Calculated properties

* Ag5Se (silver selenide) in Cmmm: DFT (r2SCAN) interband contribution to ε2 at 3 eV 9.9, interband contribution to ε2 at 5 eV 5.1
* intermetallic LaMgPdSn2 in I-4m2: DFT (r2SCAN) interband contribution to ε2 at 3 eV 11, interband contribution to ε2 at 5 eV 9.1